Simulation summary

* cyclo-CCHCHCHCCHCHCH_ads at the Rh(100) surface: rev-vdW-DF2 Bader charge on the adsorbate (net) -0.49 e, Δφ on adsorption at 1.16 nm² per adsorbate -0.96 eV, highest-frequency harmonic mode of the adsorbate 3050 cm^-1
* gaseous GeH2(py), name: dihydrido(pyridine)germanium: binary-encounter-Bethe (BEB) theory on G0W0 levels//ωB97X-D3(BJ) (remark: not checked against measurements) total cross section for ionization by electron impact at 8 eV 0.178 Å², total cross section for ionization by electron impact at 10 eV 1.05 Å², total cross section for ionization by electron impact at 12 eV 2.40 Å², total cross section for ionization by electron impact at 15 eV 4.68 Å², total cross section for ionization by electron impact at 20 eV 8.56 Å², total cross section for ionization by electron impact at 30 eV 13.9 Å²
* a-InZnO (In:Zn = 1:1), O atom (bonded to 2 In and 2 Zn; 2.47 Å from the defect) at interstitial H (charge -1; as H on metal; nearest metals Zn at 1.6 Å, In at 2.0 Å, In at 2.7 Å, Zn at 2.7 Å and Zn at 2.8 Å): LAK on r2SCAN geometries (remark: such values missed their lab check; a learned potential made the glass; usually not the lowest form at this charge; includes a lasting rearrangement of the glass) ¹⁷O quadrupole coupling constant (C_Q) -1.30 MHz
* β-silicon nitride, C at the Si position, N↑ − N↓ equivalent to 1 μB at q = -1 and 0 μB at q = -2: HSE (remark: one charge is never the lowest (negative U); from an extrapolated curve; such barriers missed their lab check, and real ones can be far lower) classical barrier to hole trapping by the defect in charge state -2, from configuration-coordinate curves 1.31 eV
* additional O atom in a-W39Si23N38, in one cell, at the most stable site, with nearby atoms Si 1.69, Si 1.70, W 2.31 Å away: r²SCAN (remark: a most stable site has a host atom moved to another place, and a lower one may have been missed; a learned potential made the glass) O vib. freq. (lowest of 3, fixed host) 379 cm^-1, partial-Hessian vibrational frequency (only the O atom displaced, middle of three modes) 469 cm^-1, highest of the three normal-mode frequencies of oxygen in a rigid host 739 cm^-1
* hydroxylated α-Al2O3(0001), with 15.3 bridging OH per nm², Cl atom (in Cl3Ta; bonded to Ta) of the adsorbed product of the step O-H* + O-TaCl4* → (O)2TaCl3* + HCl (earlier: TaCl5 binds at O-H and loses Cl as HCl), coverage 0.73 per nm²: r2SCAN+rVV10 (remark: the product may have lower forms) r(Cl-Ta) 2.30 Å, height z (z = 0 at the top heavy atom of the adsorbate-free surface) 2.8 Å
* trisilylamine adsorbed on α-cristobalite SiO2(101) with 4.9 Si-CH3 per nm², molecular adsorption, coverage 0.61 nm⁻²: rev-vdW-DF2//r2SCAN+rVV10 (remark: not checked against measurements) adsorption energy E_ads (negative = exothermic) -0.33 eV
* magnesium diffusion along the (11-22)[1-100] symmetric tilt grain boundary in hexagonal close-packed ruthenium: GGA-PBEsol (remark: the same calculation in r2SCAN missed its lab check) Q along [1-100] (formation + migration) 4.42 eV, Q along [11-2-3] (formation + migration) 3.85 eV, minimum activation energy over directions, referenced to bulk diffusion -1.31 eV, ΔQ + E_seg for the direction of lowest activation energy, with ΔQ = Qgb − Q_bulk -1.81 eV
* Ta5N6 (space group P63/mcm), interstitial Mg: optB86b-vdW on r2SCAN geometries (remark: not checked against measurements) E_sol(Mg) vs. bulk Mg -0.37 eV
* (11-20) surface of 4H-SiC with H adsorbed on the remaining sites, reaction CH3* + H* → CH2* + H2(g) (elimination from an adsorbed fragment; the group's H leaves with the other site's H) at two bonded surface atoms (Si-CH3 and C-H), in-plane supercell area of 1.07 nm²: HSE06-D3(BJ)//r2SCAN+rVV10 (remark: its k-points omit Γ, so the gap may be too wide; the path's product lies well above the lowest) computed thin-slab band gap including surface states after the reaction and removal of any gaseous product 2.49 eV, slab HOMO energy vs. vacuum after reaction (any gas-phase product removed) -5.83 eV, post-reaction slab LUMO (vs. vacuum, any volatile product removed) -3.34 eV
* 4-layer GaSe with AbbA BccB CaaC AccA stacking, sites labeled bottom to top, uppercase for anions and lowercase for cations: HSE06 on r2SCAN+rVV10 geometries (remark: not checked against measurements) layer 1 contribution to the CBM (layers counted from the bottom) 21 %, layer 2 contribution to the CBM (layers counted from the bottom) 32 %, layer 3 contribution to the CBM (layers counted from the bottom) 30 %, layer 4 contribution to the CBM (layers counted from the bottom) 17 %
* chlorinated HfO2(-111) (monoclinic) with 2.3 terminal Cl and 6.9 bridging Cl per square nanometre, one impact of a neutral 25 eV Ar atom, incident along the normal, aimed at a point 0.1 Å from the highest Hf atom, on a line that passes 0.10 Å from Hf at the top and 1.27 Å from O 1.5 Å below the top, slab at 0 K, depths below the host's highest atom, negative above it: r2SCAN molecular dynamics (remark: the total energy wasn't well conserved; one trajectory, not a mean) lattice kinetic energy of the slab at time 516.4 fs 5.08 eV
* Si-C bond rupture in the SiF3-C6H5 model cluster by HF2⁻(aq), representing a pristine or plasma-processed low-k film, 3 extra explicit H2O, [etchant] = 1 M, associative pathway: ωB97M-V/SMD//B3LYP-D4 (remark: this method missed its lab check) ΔG of the reactant complex vs. separated reactants (25 °C) 24.3 kJ/mol, G_rel of the 1st intermediate (adduct, T = 25 °C, referenced to separated reactants) -12.4 kJ/mol, ΔG‡ of TS2 (Si–F bond making with H transfer, 25 °C) measured from the separated reactants 11.6 kJ/mol, G(INT2, adduct) − G(separated reactants) at 25 °C -0.3 kJ/mol, Gibbs energy of the third transition state relative to the separated reactants (Si-C breaking and H transfer, 25 °C) 73.2 kJ/mol, relative Gibbs energy of the post-reaction complex (25 °C, separated reactants as zero) -112.5 kJ/mol
* silicon (Si), complex formed by interstitial vanadium and substitutional Au, charge -1, spin 3/2, about C3v symmetry, nucleus: V with 9 Si at 2.49 to 2.72 Å and 1 Au at 2.61 Å, part of the defect and with the most spin: PBEsol on HSE06 geometries (remark: not checked against measurements; sensitive to the k-mesh) eQV_zz/h (⁵¹V) 1.43 MHz
* amorphous In-Ga-Zn oxide (In:Ga:Zn = 1:3:6), O atom (bonded to 1 In and 3 Zn; 2.75 Å from the defect) at an O vacancy (charge 0; the missing O was bonded to 1 Ga and 3 Zn; nearest metals Ga at 1.6 Å, Zn at 1.6 Å, Zn at 2.1 Å, Zn at 2.4 Å and Ga at 3.4 Å): LAK on r2SCAN geometries (remark: such values missed their lab check; a learned potential made the glass) ¹⁷O quadrupole coupling constant (C_Q) 2.60 MHz
* clean Ta(110) single-crystal surface, ordered monolayer of the sulfonic acid C6H6O3S (R-SO3H → RSO3* + ½ H2, R = phenyl), areal density 5.21 nm⁻², 2-molecule supercell: rev-vdW-DF2 (remark: not checked against measurements; a packing with broken molecules is lower, so the layer may not last) ΔE_rxn per molecule (vs uncoated surface + gas, negative if favourable) -2.35 eV, areal reaction energy ΔE/A (uncoated surface and gas as reference, ΔE < 0 favorable) -12.3 eV/nm²
* beryllium- and silicon-codoped wurtzite GaN, with 8.33% and 8.33% of cation sites occupied, respectively, zero stress, single Ga40Be4Si4N48 SQS, homogeneous polarization switching via the nonpolar h-BN-like phase: r²SCAN (remark: the same calculation in r2SCAN+rVV10 missed its lab check; real films switch at far lower fields) intrinsic Ec from the steepest slope of the path (forward) 37.5 MV/cm, intrinsic coercive field from the maximum slope of the switching path, backward 37.2 MV/cm
* freestanding Hf0.5Zr0.5O2 membrane with (010) faces and 6 cation layers, derived from the monoclinic P21/c polymorph, Hf and Zr ordered on alternate planes, each surface having 1 × (2 N in place of 3 O) per 27 Å²: r2SCAN+rVV10 (remark: the same calculation in HSE06 missed its lab check; the k-mesh can miss a band edge) ionisation energy from the bulk band edge (face with the higher vacuum level) 6.23 eV
* Ni2Al3 (space group P-3m1), K migration by the vacancy mechanism, on Al's site, paired with a vacancy of Al: r²SCAN (remark: not checked against measurements; the host rearranges differently round the pair and the lone vacancy) binding energy of the solute–vacancy pair (positive values mean binding) 3.66 eV
* amorphous indium gallium zinc oxide with an atomic ratio of In:Ga:Zn = 1:4:1, In atom (bonded to 5 O at 2.05 to 2.19 Å), melt-quench model no. 7, without defects: LAK on r2SCAN geometries (remark: such values missed their lab check, which had only other elements; a learned potential made the glass) ¹¹⁵In nuclear quadrupole coupling constant (C_Q) -137 MHz
* uncovered (111) face of aluminum, band of the skeletal bend at N bonded to Al and two C (mixed with the motion of the slab's own bonds; Al-N stretch of N bonded to Al and two C; one mode per cell) at the reacting site after the step Hf(NMe2)4 → Hf(NMe2)3* + NMe2*, in-plane cell area of 1.1 nm²: rev-vdW-DF2 (remark: such values missed their lab check in r2SCAN+rVV10; the product may have lower forms) harmonic frequency 357 cm^-1
* SiH2CH3* fragmentation step giving CH3* + SiH2* on a Ti5Si3(0001) slab with an Si/Ti mixed termination: rev-vdW-DF2 (remark: the program warned about an electronic state) TS C···Si distance (bond cleavage) 3.47 Å, modulus of the imaginary harmonic frequency of the transition structure on a rigid slab 34 cm^-1, net Bader charge of the adsorbate at the transition state -1.07 e, change in forward activation energy on including zero-point energy -0.10 eV
* hydroxylated wurtzite ZnO(0001), with 5.6 bridging OH per nm², band of the O-H stretch of hydrogen-bonded OH bonded to Hf and Zn (one mode per cell) at the reacting site after the step O-H* + HfCl4 → O-HfCl3* + HCl, 1.1 nm² cell: rev-vdW-DF2 (remark: not checked against measurements; the slab has an unscreened polarization field; the product may have lower forms) IR intensity per cell with the field normal to the surface 23 km/mol
* gas-phase reaction In(guan) → In + guan, guan: N,N'-diisopropyl-2-dimethylamidoguanidinato: a collision-limit estimate on CCSD(T)//PBE0-D3(BJ) (remark: not checked against measurements; spin-orbit coupling is treated only roughly; the program warned about an electronic state) common logarithm of an upper bound on the high-pressure-limit rate constant in s⁻¹ at 200 °C -18.4, common logarithm of an upper bound on the high-pressure-limit rate constant in s⁻¹ at 300 °C -12.3, common logarithm of an upper bound on the high-pressure-limit rate constant in s⁻¹ at 400 °C -7.9